{"compound": "non-crystalline In–Ga–Zn oxide with [In]:[Ga]:[Zn] = 1:4:1", "system": "Ga atom (bonded to 4 O at 1.81 to 1.89 Å), defect-free quenched configuration #4", "method": "DFT (r2SCAN)", "remark": "such values missed their lab check; a learned potential made the glass", "⁷¹Ga quadrupolar coupling constant C_Q [MHz]": 18.2, "EFG tensor asymmetry": 0.40}
{"compound": "a-Ga-Zn-O (cation ratio Ga:Zn = 2:1)", "system": "Ga atom (with a share of the trapped electrons; neighbours O at 1.88, 1.89 and 2.01 Å; nearest metal Zn at 2.39 Å; 3.34 Å from the defect) at interstitial H (charge -1; as a hydroxyl; nearest metals Ga at 2.5 Å, Zn at 2.6 Å, Ga at 2.7 Å, Zn at 2.7 Å and Zn at 2.9 Å)", "method": "LAK on r2SCAN geometries", "remark": "such values missed their lab check; a learned potential made the glass; metals trap two of the electrons; includes a lasting rearrangement of the glass", "⁷¹Ga quadrupolar coupling constant C_Q [MHz]": -31.8, "EFG tensor asymmetry": 0.50}
{"compound": "a-In-Ga-O (cation ratio In:Ga = 1:2)", "system": "Ga atom (bonded to 4 O; to 5 O without the defect; 2.82 Å from the defect) at interstitial H (charge -1; as H on metal; nearest metals Ga at 1.6 Å, In at 2.1 Å, Ga at 2.8 Å, Ga at 2.8 Å and Ga at 2.8 Å)", "method": "DFT (r2SCAN)", "remark": "such values missed their lab check; a learned potential made the glass; usually not the lowest form at this charge", "⁷¹Ga quadrupolar coupling constant C_Q [MHz]": 19.4, "EFG tensor asymmetry": 0.57}
{"compound": "amorphous In-Ga-Zn oxide (In:Ga:Zn = 1:1:2)", "system": "Ga atom (bonded to 4 O; 2.29 Å from the defect) at interstitial H (charge -1; as a hydroxyl; nearest metals Ga at 2.3 Å, Zn at 2.5 Å, Ga at 2.5 Å, Ga at 2.8 Å and Zn at 3.0 Å)", "method": "HSE06 on r2SCAN geometries", "remark": "such values missed their lab check; a learned potential made the glass; metals trap two of the electrons, and in HSE06 such forms are almost never as stable as charge +1; includes a lasting rearrangement of the glass", "⁷¹Ga quadrupolar coupling constant C_Q [MHz]": 12.2}
{"compound": "amorphous In-Ga-Zn oxide (In:Ga:Zn = 2:3:1)", "system": "Ga atom (bonded to 4 O at 1.81 to 1.89 Å) (the highest in coupling of 3 such), defect-free, quenched sample 4", "method": "DFT (r2SCAN)", "remark": "such values missed their lab check; a learned potential made the glass", "⁷¹Ga quadrupolar coupling constant C_Q [MHz]": -13.2, "EFG tensor asymmetry": 0.39}
{"compound": "amorphous Ga2O3 (a-Ga2O3)", "system": "Ga atom (bonded to 4 O; to 5 O without the defect; 2.33 Å from the defect) at interstitial H (charge +1; as a hydroxyl; nearest metals Ga at 2.3 Å, Ga at 2.3 Å, Ga at 2.5 Å, Ga at 2.5 Å and Ga at 3.1 Å)", "method": "LAK on r2SCAN geometries", "remark": "such values missed their lab check; a learned potential made the glass; the sign means little, as η is near 1", "⁷¹Ga quadrupolar coupling constant C_Q [MHz]": -15.7}
{"compound": "a-In-Ga-O (cation ratio In:Ga = 1:1)", "system": "Ga atom (bonded to 4 O; 3.56 Å from the defect) at an O vacancy (charge +2; the missing O was bonded to 4 In; nearest metals In at 2.1 Å, In at 2.2 Å, In at 2.2 Å, In at 2.2 Å and Ga at 3.4 Å)", "method": "LAK on r2SCAN geometries", "remark": "such values missed their lab check; a learned potential made the glass", "⁷¹Ga quadrupolar coupling constant C_Q [MHz]": 29.7}
{"compound": "a-Ga-Zn-O (cation ratio Ga:Zn = 5:1)", "system": "Ga atom (bonded to 5 O; 3.93 Å from the defect) at interstitial H (charge +1; as a hydroxyl; nearest metals Ga at 2.5 Å, Ga at 2.5 Å, Ga at 2.8 Å, Zn at 3.1 Å and Zn at 3.3 Å)", "method": "HSE06 on r2SCAN geometries", "remark": "such values missed their lab check; a learned potential made the glass", "⁷¹Ga quadrupolar coupling constant C_Q [MHz]": 20.7}
{"compound": "a-Ga-Zn-O (cation ratio Ga:Zn = 1:2)", "system": "Ga atom (bonded to 4 O; 2.53 Å from the defect) at an O vacancy holding two H (charge +2; as one H on metal and a hydroxyl; the missing O was bonded to 1 Ga and 3 Zn; nearest metals Zn at 1.7 Å, Zn at 2.0 Å, Zn at 2.9 Å, Ga at 3.0 Å and Zn at 3.1 Å)", "method": "LAK on r2SCAN geometries", "remark": "such values missed their lab check; a learned potential made the glass; includes a lasting rearrangement of the glass", "⁷¹Ga quadrupolar coupling constant C_Q [MHz]": 19.5}
{"compound": "amorphous InGaZnO4 quenched at 3 K/ps", "system": "Ga atom (bonded to 4 O; 3.28 Å from the defect) at an O vacancy holding one H (charge -1; as H on metal; the missing O was bonded to 1 In, 1 Ga and 1 Zn; nearest metals Zn at 1.7 Å, In at 2.0 Å, Ga at 2.6 Å, Ga at 3.4 Å and Ga at 3.6 Å)", "method": "HSE06 on r2SCAN geometries", "remark": "such values missed their lab check; a learned potential made the glass; metals trap two of the electrons, and in HSE06 such forms are almost never as stable as charge +1", "⁷¹Ga quadrupolar coupling constant C_Q [MHz]": 13.4}
{"compound": "non-crystalline In–Ga–Zn oxide with [In]:[Ga]:[Zn] = 1:3:6", "system": "Ga atom (bonded to 4 O; 3.22 Å from the defect) at interstitial H (charge +1; as a hydroxyl; nearest metals Zn at 2.3 Å, Zn at 2.4 Å, Zn at 2.5 Å, Ga at 2.8 Å and Zn at 2.8 Å)", "method": "LAK on r2SCAN geometries", "remark": "such values missed their lab check; a learned potential made the glass", "⁷¹Ga quadrupolar coupling constant C_Q [MHz]": 14.7}
{"compound": "non-crystalline In–Ga–Zn oxide with [In]:[Ga]:[Zn] = 3:2:1", "system": "Ga atom (bonded to 4 O; 3.92 Å from the defect) at interstitial H (charge -1; as a hydroxyl; nearest metals Ga at 2.5 Å, In at 2.7 Å, In at 2.9 Å, In at 2.9 Å and In at 3.0 Å)", "method": "LAK on r2SCAN geometries", "remark": "such values missed their lab check; a learned potential made the glass; it may ionize in a larger cell; metals trap two of the electrons, and in HSE06 such forms are almost never as stable as charge +1; includes a lasting rearrangement of the glass", "⁷¹Ga quadrupolar coupling constant C_Q [MHz]": -19.6}
{"compound": "a-In-Ga-O (cation ratio In:Ga = 1:5)", "system": "Ga atom (bonded to 5 O; 3.34 Å from the defect) at an O vacancy holding one H (charge +1; as H on metal; the missing O was bonded to 3 Ga; nearest metals Ga at 1.9 Å, Ga at 2.1 Å, Ga at 2.4 Å, Ga at 3.4 Å and Ga at 3.6 Å)", "method": "DFT (r2SCAN)", "remark": "such values missed their lab check; a learned potential made the glass; includes a lasting rearrangement of the glass", "⁷¹Ga quadrupolar coupling constant C_Q [MHz]": 3.4, "EFG tensor asymmetry": 0.69}
{"compound": "non-crystalline In–Ga–Zn oxide with [In]:[Ga]:[Zn] = 1:2:1", "system": "Ga atom (bonded to 4 O at 1.82 to 1.85 Å) (the higher in coupling of 2 such), defect-free quenched configuration #6", "method": "HSE06 on r2SCAN geometries", "remark": "such values missed their lab check; a learned potential made the glass", "⁷¹Ga quadrupolar coupling constant C_Q [MHz]": 19.1}
{"compound": "non-crystalline In–Ga–Zn oxide with [In]:[Ga]:[Zn] = 1:3:2", "system": "Ga atom (bonded to 5 O; 3.56 Å from the defect) at interstitial H (charge +1; as a hydroxyl; nearest metals Ga at 2.3 Å, Ga at 2.4 Å, Zn at 2.5 Å, Zn at 2.9 Å and Ga at 3.1 Å)", "method": "LAK on r2SCAN geometries", "remark": "such values missed their lab check; a learned potential made the glass; includes a lasting rearrangement of the glass", "⁷¹Ga quadrupolar coupling constant C_Q [MHz]": 10.3}
{"compound": "amorphous Ga-Zn oxide (Ga:Zn = 1:1)", "system": "Ga atom (bonded to 4 O; 3.86 Å from the defect) at interstitial H (charge -1; as a hydroxyl; nearest metals Zn at 2.4 Å, Zn at 2.5 Å, Ga at 2.6 Å, Ga at 2.8 Å and Zn at 3.0 Å)", "method": "HSE06 on r2SCAN geometries", "remark": "such values missed their lab check; a learned potential made the glass; metals trap two of the electrons; includes a lasting rearrangement of the glass", "⁷¹Ga quadrupolar coupling constant C_Q [MHz]": -20.5}
{"compound": "non-crystalline In–Ga–Zn oxide with [In]:[Ga]:[Zn] = 2:1:3", "system": "Ga atom (with a share of the trapped electrons; neighbours O at 1.88, 2.00, 2.08 and 2.13 Å; nearest metal In at 2.86 Å; 1.88 Å from the defect) at an O vacancy holding one H (charge -1; as H on metal; the missing O was bonded to 2 In and 1 Ga; nearest metals In at 1.9 Å, Ga at 1.9 Å, In at 2.4 Å, Zn at 2.6 Å and Zn at 3.3 Å)", "method": "HSE06 on r2SCAN geometries", "remark": "such values missed their lab check; a learned potential made the glass; it may ionize in a larger cell; metals trap two of the electrons, and in HSE06 such forms are almost never as stable as charge +1; the sign means little, as η is near 1", "⁷¹Ga quadrupolar coupling constant C_Q [MHz]": -15.2, "EFG tensor asymmetry": 0.76}
{"compound": "non-crystalline In–Ga–Zn oxide with [In]:[Ga]:[Zn] = 4:1:1", "system": "Ga atom (bonded to 4 O; 3.77 Å from the defect) at interstitial H (charge -1; as H on metal; nearest metals In at 1.8 Å, In at 2.1 Å, Zn at 3.0 Å, In at 3.1 Å and In at 3.4 Å)", "method": "DFT (r2SCAN)", "remark": "such values missed their lab check; a learned potential made the glass; usually not the lowest form at this charge", "⁷¹Ga quadrupolar coupling constant C_Q [MHz]": 6.6, "EFG tensor asymmetry": 0.47}
{"compound": "amorphous In-Ga-Zn oxide (In:Ga:Zn = 3:1:2)", "system": "Ga atom (bonded to 5 O; to 4 O without the defect; 3.99 Å from the defect) at an O vacancy holding one H (charge -1; as H on metal; the missing O was bonded to 1 In and 3 Zn; nearest metals Zn at 1.7 Å, Zn at 1.9 Å, In at 2.0 Å, Zn at 2.1 Å and Zn at 3.3 Å)", "method": "HSE06 on r2SCAN geometries", "remark": "such values missed their lab check; a learned potential made the glass; it may ionize in a larger cell; metals trap two of the electrons, and in HSE06 such forms are almost never as stable as charge +1", "⁷¹Ga quadrupolar coupling constant C_Q [MHz]": 22.3}